DFT results

Formula, Symmetry, Case, Theory, Computed VBM–CBM gap [eV]
TcB₃O₈, "P2₁2₁2₁, #19", -, HSE06, 3.93
IrCu, "P3̄m1, #164", ISPIN = 1, r²SCAN, 0.00